GGA-PBEsol predicts that CsCl-type PdAl has an electronic DOS in a window of about ±0.2 eV centered on the Fermi energy of 0.319 states/eV per atom and a Fermi-surface average of vF of 9.740 10⁵ m/s.
GGA-PBE predicts that CoFe [Amm2] (-1.5% uniaxial strain along [001]) has an electronic DOS in a window of about ±0.2 eV centered on the Fermi energy of 0.895 states/eV per atom, a spin polarization ratio near the Fermi energy of -63.97 %, a max. atomic spin moment ms of 2.677 μB, an E_strain of 2.169 meV/atom and an axial stress under uniaxial loading (tensile positive) of -3.669 GPa. As measured, unstrained CoFe (Pm-3m) has an ordered moment of 2.9 μB (for Fe, ordered alloy, neutron diffraction and magnetometer).
r²SCAN gives trigonal gold gallium selenide AuGaSe₂ [P3m1, no. 156] (under an applied pressure of 3 GPa) an electronic DOS in a window of about ±0.2 eV centered on the Fermi energy of 0.257 states/eV per atom.
GGA-PBE gives monoclinic tin antimonide Sn₅Sb [Cm, no. 8] ([010]–[100] shear strain: +2.25%) an electronic DOS in a window of about ±0.2 eV centered on the Fermi energy of 0.519 states/eV per atom, an E_strain of 0.960 meV/atom and a σ_shear of 0.424 GPa.
GGA-PBEsol predicts that Al3Mo2 [Fmmm] has an electronic DOS in a window of about ±0.2 eV centered on the Fermi energy of 0.427 states/eV per atom.
GGA-PBEsol predicts that monoclinic tantalum tungsten platinum silicide Ta₂WPtSi₄ [Pm, no. 6] (-1.5% uniaxial strain parallel to [010]) has an electronic DOS in a window of about ±0.2 eV centered on the Fermi energy of 0.576 states/eV per atom.
GGA-PBEsol gives Nb3W3Al2 [Pmm2] an electronic DOS in a window of about ±0.2 eV centered on the Fermi energy of 0.880 states/eV per atom.
GGA-PBEsol predicts that orthorhombic hafnium titanium nitride HfTiN [Cmmm, no. 65] ((001) plane strained biaxially by -1.5%) has an electronic DOS in a window of about ±0.2 eV centered on the Fermi energy of 0.452 states/eV per atom, an E_strain of 9.443 meV/atom and a mean in-plane normal stress in the tension-positive convention of -7.315 GPa.
AM05 predicts that hcp Ag [P63/mmc] has an electronic DOS in a window of about ±0.2 eV centered on the Fermi energy of 0.294 states/eV per atom and a Fermi-surface average of vF of 13.09 10⁵ m/s.
GGA-PBE gives trigonal tantalum vanadium nitride TaVN₂ [P3m1, no. 156] an electronic DOS in a window of about ±0.2 eV centered on the Fermi energy of 0.436 states/eV per atom and a Fermi-surface average of vF of 2.530 10⁵ m/s.
r²SCAN gives WPtPd [Imm2] (-3.6% biaxial strain in the (001) plane) an electronic DOS in a window of about ±0.2 eV centered on the Fermi energy of 0.499 states/eV per atom and a Fermi-surface average of vF of 5.512 10⁵ m/s.
GGA-PBE gives SrTaNb2C6 [Cm] (-1.2% biaxial strain in the (010) plane) an electronic DOS in a window of about ±0.2 eV centered on the Fermi energy of 0.388 states/eV per atom, an E_strain of 2.638 meV/atom and a mean in-plane normal stress in the tension-positive convention of -2.724 GPa.
GFN1-xTB (tight binding) gives hexagonal SiGe [P6₃/mmc, no. 194] an electronic DOS in a window of about ±0.2 eV centered on the Fermi energy of 0.500 states/eV per atom, a Fermi-surface average of vF of 6.370 10⁵ m/s and a relative energy vs. the C2/m polymorph of 377.1 meV/atom.
GGA-PBE predicts that monoclinic hafnium molybdenum nitride HfMo₃N₄ [P2/m, no. 10] ([001]–[010] shear strain: +4.5%) has an electronic DOS in a window of about ±0.2 eV centered on the Fermi energy of 0.442 states/eV per atom, an E_strain of 15.48 meV/atom and a σ_shear of 10.43 GPa.
rSCAN gives hexagonal silicon carbide (SiC) [P6̄m2, no. 187] an electronic DOS in a window of about ±0.2 eV centered on the Fermi energy of 0.260 states/eV per atom and a Fermi-surface average of vF of 11.39 10⁵ m/s.
LAK gives monoclinic Co₂Pt₂GeSi₃ [Pm, no. 6] an electronic DOS in a window of about ±0.2 eV centered on the Fermi energy of 0.179 states/eV per atom.
vdW-DF gives TiSi2C2Sn [P3m1] an electronic DOS in a window of about ±0.2 eV centered on the Fermi energy of 0.407 states/eV per atom and a max. atomic spin moment ms of 0.249 μB.
WC gives potarite (PdHg) [P4/mmm, no. 123] an electronic DOS in a window of about ±0.2 eV centered on the Fermi energy of 0.272 states/eV per atom and a Fermi-surface average of vF of 9.672 10⁵ m/s.
GGA-PBE predicts that tetragonal intermetallic MnFeCo₆ [P4/mmm, no. 123] (ε_biax = +1.6% in the (110) plane, all other strains zero) (remark: doubtful) has an electronic DOS in a window of about ±0.2 eV centered on the Fermi energy of 1.181 states/eV per atom, a spin polarization ratio near the Fermi energy of -59.90 % and a max. atomic spin moment ms of 2.631 μB.
GFN1-xTB (tight binding) gives trigonal niobium disulphide (NbS₂) [P3̄m1, no. 164] ((0001) plane strained biaxially by +2%) an electronic DOS in a window of about ±0.2 eV centered on the Fermi energy of 1.200 states/eV per atom, a Fermi-surface average of vF of 1.838 10⁵ m/s and a mean in-plane normal stress in the tension-positive convention of 2.346 GPa.
r²SCAN predicts that rhombohedral intermetallic MnFeCo₃Ni₃ [R3̄m, no. 166] (ε_biax = +1.6% in the (0001) plane, all other strains zero) has an electronic DOS in a window of about ±0.2 eV centered on the Fermi energy of 0.668 states/eV per atom, a spin polarization ratio near the Fermi energy of -59.83 % and a max. atomic spin moment ms of 3.436 μB.
LAK gives orthorhombic hafnium zirconium molybdenum nitride HfZrMo₂N₄ [Pmm2, no. 25] an electronic DOS in a window of about ±0.2 eV centered on the Fermi energy of 0.496 states/eV per atom.
PW91 gives rhombohedral intermetallic MnCo₃PbGa₃ [R3, no. 146] (remark: doubtful) an electronic DOS in a window of about ±0.2 eV centered on the Fermi energy of 0.434 states/eV per atom and a spin polarization ratio near the Fermi energy of -14.07 %.
r²SCAN gives AlCu [P-1] (+1% uniaxial strain along [001]) an electronic DOS in a window of about ±0.2 eV centered on the Fermi energy of 0.204 states/eV per atom, an E_strain of 0.894 meV/atom and an axial stress under uniaxial loading (tensile positive) of 2.066 GPa.